aqueous-phase Si–O bond cleavage of Si(NH<sub>2</sub>)<sub>2</sub>(OH)–OSiH<sub>3</sub> (silicon oxynitride cluster) by F⁻ in the presence of NH<sub>4</sub>⁺, associative mechanism, 3 additional explicit waters, preformed etchant complex at 1 mol/L | ωB97M-V/C-PCM//B3LYP-D4 (remark: this method missed its lab check; the change with temperature is unreliable; probably overstates the barrier, as another protonated group would leave first) | decadic logarithm of the Eyring–Polanyi rate per bond in s⁻¹ at 80 °C with the pre-formed etchant complex at 1 mol dm⁻³: 1.7
amorphous In-Ga-Zn oxide (In:Ga:Zn = 2:1:3), O atom (bonded to 1 In and 4 Zn; 3.89 Å from the defect) at an O vacancy (charge 0; the missing O was bonded to 2 In and 2 Zn; nearest metals Zn at 1.4 Å, In at 1.8 Å, Zn at 1.9 Å, In at 2.5 Å and In at 3.5 Å) | r2SCAN (remark: such values missed their lab check; a learned potential made the glass) | electric quadrupole coupling constant C_Q of the O-17 nucleus: 1.73 MHz | asymmetry parameter η of the electric field gradient tensor: 0.85
Ni_6 cluster on TiN(111) with F at 100% of the next-layer N sites, unreacted with the surface | r2SCAN+rVV10 (remark: this method missed its lab check; a larger cell may hold a lower, longer shape; rests on an intact structure that is metastable against reacting with the surface; an idealized termination; the flat form isn't level) | energy change on going from the flat-lying to the heaped or upright form: -1.07 eV
step Ru(acac)2(CO)<sub>2</sub>* → Ru(CH<sub>3</sub>C(O)CHC(CH<sub>2</sub>)O)(acac)(CO)<sub>2</sub>* + H* on an Ru(0001) slab carrying 5.7 preadsorbed CO per nm², 1.59 nm² cell, acac: acetylacetonate | r2SCAN+rVV10//rev-vdW-DF2 (remark: the same calculation in rev-vdW-DF2 missed its lab check on clean surfaces' barriers; the top lies below the separated reactants or products) | reaction barrier measured from the adsorbed reactant: -0.01 eV | difference in gas-referenced transition-state energy between the covered and clean surfaces (covered − clean): 0.08 eV
the aqueous cleavage of the Si-Si bond of SiF2-Si on an edge of a ten-atom cage cut from silicon and capped with H, as on a (100) face (a cluster model of silicon) by F⁻ with NH4⁺, 3 further explicit waters, etchant at 1 mol/L, its parts already together, associative path | PBE0-D3(BJ)/SMD//B3LYP-D4 (remark: this method missed its lab check; the change with temperature is unreliable) | decadic logarithm of the Eyring–Polanyi rate per bond in s⁻¹ at 80 °C with the pre-formed etchant complex at 1 mol dm⁻³: 4.0
amorphous In-Zn oxide (In:Zn = 1:1), O atom (of a hydroxyl; neighbours Zn at 2.03 Å (which has 5 O), In at 2.27 Å (6 O), In at 2.36 Å (5 O); H at 0.984 Å; 0.98 Å from the defect) at interstitial H (charge +1; as a hydroxyl; nearest metals Zn at 2.5 Å, Zn at 2.6 Å, Zn at 2.6 Å, In at 2.6 Å and In at 2.8 Å) | r2SCAN with half a core hole (remark: such values missed their lab check; a learned potential made the glass) | change in oxygen K-edge X-ray absorption onset energy from that of the same atom without the defect: 1.94 eV | change in oxygen K-edge X-ray absorption centroid energy from that of the same atom without the defect: 1.50 eV
monoclinic gallia, Li–Ca complex (Li<sub>Ga</sub>–Ca<sub>Ga</sub>), charge -2, spin 1/2, on the Ga site with 4 O at a mean 1.84 Å and the Ga site with 6 O at a mean 2.00 Å, about C1 symmetry, nucleus: Ga with 4 O at 1.78 to 1.89 Å, 3.01 Å from the atom with the most spin | HSE06 (remark: the sign means little, as η is near 1) | C<sub>Q</sub>(⁶⁹Ga): 25.5 MHz | η<sub>Q</sub>: 0.93
wurtzite GaN doped with 16.7% In on the cation sites, film orientation (0001), biaxial strain 0%, one Ga<sub>40</sub>In<sub>8</sub>N<sub>48</sub> SQS, switching path: uniform, via layered hexagonal | LDA (remark: not checked against measurements) | energy barrier for polarization reversal: 554.5 meV per formula unit | reaction energy of polarization switching, E<sub>final</sub> − E<sub>initial</sub>, without dopant rearrangement: 0.1 meV per formula unit | spontaneous polarisation along c, taken as half the switched charge: 131.3 μC/cm2
w-aluminum nitride, vacancy–Si complex (V<sub>Al</sub>–Si<sub>Al</sub>), charge 0, spin 1, about C1 symmetry, nucleus: Al with 4 N at 1.86 to 1.92 Å, 5.03 Å from the atom with the most spin | r2SCAN on HSE06 geometries | ²⁷Al nuclear quadrupole coupling constant (NQCC): -3.79 MHz | spin density integrated over the atom's Voronoi cell: -0.002 electrons
Si(100)-p(2×2) + 1.7 N/nm², adsorbed on the bare buckled-dimer surface, reaction N(g) → N(surface), 1.18 nm² supercell | HSE06//r2SCAN+rVV10 (remark: r2SCAN+rVV10 missed its lab check on metals; a rebuilt layer, which a real surface needn't reach) | coverage-averaged reaction energy, 0 → this coverage: -5.96 eV
the aqueous cleavage of the Ge-O bond of Ge(OH)3-OSiH3 (a cluster model of SiGe's oxide) by HF, 4 further explicit waters, etchant at 1 mol/L, an alternative to the lowest path found, associative path | r2SCAN-D4/SMD//B3LYP-D4 (remark: this method missed its lab check) | Gibbs free energy barrier at 25 °C (largest rise from the reactants or any preceding minimum): 30.4 kJ mol⁻¹
amorphous gallium zinc oxide with an atomic Ga:Zn ratio of 1:2, 48 Zn atoms, undefected host, quenched structure no. 4 | LAK on r2SCAN geometries (remark: such values missed their lab check; a learned potential made the glass) | mean abs(C_Q) of Zn-67 over all sites: 26.3 MHz | mean absolute ⁶⁷Zn quadrupolar coupling constant C_Q over the 4 sites coordinated by 3 O atoms: 52.0 MHz | mean absolute ⁶⁷Zn quadrupolar coupling constant C_Q over the 36 sites coordinated by 4 O atoms: 24.3 MHz | mean absolute ⁶⁷Zn quadrupolar coupling constant C_Q over the 8 sites coordinated by 5 O atoms: 22.3 MHz
amorphous In<sub>2</sub>O<sub>3</sub>, O atom (bonded to 3 In at 2.14 to 2.15 Å), undefected host, quenched structure no. 7 | LAK on r2SCAN geometries (remark: such values missed their lab check; a learned potential made the glass; the sign means little, as η is near 1) | electric quadrupole coupling constant C_Q of the O-17 nucleus: 2.99 MHz
alpha-gallium(III) nitride, vacancy–P complex (V<sub>N</sub>–P<sub>N</sub>), total magnetic moment 0 μB for q = +1 and 1 μB for q = 0, metastable configuration at q = +1 | HSE06 + one-dimensional multiphonon theory (remark: other routes probably dominate; such values missed their lab check badly, and real capture can be far faster) | direct nonradiative multiphonon electron capture cross section at T = 300 K, initial charge state +1: 9.6e-15 cm² | direct nonradiative multiphonon electron capture cross section at T = 150 K, initial charge state +1: 2e-14 cm² | direct nonradiative multiphonon electron capture cross section at T = 450 K, initial charge state +1: 6.2e-15 cm² | electron trapping coefficient at 300 K via direct multiphonon emission, trap charge state +1 prior to capture: 2.5e-07 cm³/s | E<sub>σ</sub> for electron capture near 300 K, initial charge state q = +1: -0.03 eV
reaction WBr₅(g) + 5/4 N₂H₄(g) → W(s) + 5/4 N₂(g) + 5 HBr(g), per W atom deposited | RPBE//rev-vdW-DF2 (remark: this method missed its lab check, putting depositions too far uphill) | reaction energy from total electronic energies: 0.25 eV | Δ<sub>r</sub>G at 200 °C, p<sub>i</sub> = 1 bar for every gas: -2.95 eV | Δ<sub>r</sub>G at 300 °C, p<sub>i</sub> = 1 bar for every gas: -3.48 eV | Δ<sub>r</sub>G at 400 °C, p<sub>i</sub> = 1 bar for every gas: -4.00 eV
SiCl4 adsorbed on Ru/Si-terminated CsCl-type RuSi(110) precovered with 16.5 Ru per nm², supercell area of 0.97 nm² | RPBE//rev-vdW-DF2 (remark: the same calculation in rev-vdW-DF2 missed its lab check on clean surfaces; the program warned about an electronic state) | E<sub>ad</sub> (negative = bound): 0.43 eV
an extra Ca atom in amorphous Al3O3N, Fermi level at mid-gap | r2SCAN (remark: not checked against measurements; a learned potential made the glass) | energetically favored charge state: 2 e
first transition state in the aqueous cleavage of the Si-O bond of Si(OH)3-OPO(OH)2 (a cluster model of phosphosilicate glass) by OH⁻ with N(CH3)4⁺, 3 further explicit waters, etchant at 1 mol/L, its parts already together, associative path; at this point: Si-O forms and H transfer | B3LYP-D4/C-PCM | length of the Si–O bond to the leaving group: 1.706 Å | imaginary frequency magnitude: 680 1/cm | forming Si–O bond distance: 1.865 Å | angle of the bond being formed to the leaving-group bond: 90 °
isolated Co adatom on Cu(111) with 25% Zn in the top layer | r2SCAN+rVV10 (remark: not checked against measurements; the added element's arrangement is assumed) | minimum activation energy for surface diffusion by hopping: 0.225 eV
N<sub>2</sub>O adsorbed on the clean GaAs(110) surface, molecularly adsorbed at 0.74 per nm² | r2SCAN+rVV10 (remark: at best metastable, as a reacted form is lower in r2SCAN+rVV10) | d<sub>min</sub>(N_ads-Ga_surf): 2.48 Å | largest Δd(N-O) on adsorption: -0.009 Å | maximum adsorption-induced N–N bond length change: 0.000 Å
amorphous In-Zn oxide (In:Zn = 2:1), O atom (bonded to 3 In and 1 Zn at 2.04 to 2.28 Å) (the higher in coupling of 2 such), defect-free, quenched sample 7 | r2SCAN with semicore states (remark: such values missed their lab check; a learned potential made the glass) | electric quadrupole coupling constant C_Q of the O-17 nucleus: 2.60 MHz
BN (F-43m), Cu on B's site, charge -1, spin 1/2, about Cs symmetry, nucleus: B with 4 N at 1.51 to 1.59 Å, 2.58 Å from the atom with the most spin, mean of 2 alike, the higher in isotropic coupling's size of 2 such | DD-PBE0 on HSE06 geometries | isotropic component of the boron-11 hyperfine interaction: -3.35 MHz | ¹¹B anisotropic hyperfine constant b (A∥ = a + 2b): 1.02 MHz | C<sub>Q</sub>(¹¹B): -0.56 MHz | spin density integrated over the atom's Voronoi cell: 0.002 electrons
4-cation-layer (0001) free-standing slab of La<sub>2</sub>O<sub>3</sub> in the hexagonal P-3m1 phase, each face with 3 O swapped for 2 N, 1 times, per 53 Å² cell, 2 × 2 lateral supercell, indexing cell 3.9 × 3.9 × 6.1 Å | one-shot HSE06 on r2SCAN+rVV10 orbitals and geometries (remark: not checked against measurements; the k-mesh can miss a band edge) | ionization energy averaged over both surfaces: 4.64 eV | E<sub>vac</sub> − E<sub>CBM</sub> averaged over both faces: 1.91 eV | calculated energy band gap (counting any surface states): 2.73 eV
cyclo[CH(SiI<sub>3</sub>)CHCHCHCH](ads) on HfSi(210) (Si-terminated, axis convention b < c < a) | detailed balance with unit sticking on optB88-vdW//rev-vdW-DF2 (remark: the same calculation in rev-vdW-DF2 missed its lab check on binding energies) | base-10 logarithm of the desorption rate constant in s⁻¹ at 200 °C: -9.2 | base-10 logarithm of the desorption rate constant in s⁻¹ at 300 °C: -4.3 | base-10 logarithm of the desorption rate constant in s⁻¹ at 400 °C: -0.9